According to PBEsol, monoclinic Cu2SiS3 (space group Cc) (+1.2% [001] uniaxial strain) (remark: without LO-TO splitting) has a highest phonon wavenumber at q = 0 (without LO–TO splitting) of 539 cm^-1. According to PBEsol, PbZn3Se4 (space group R3m) has a directional harmonic mean hole mass ⟨1/m_h*⟩⁻¹ of 0.485 m_e.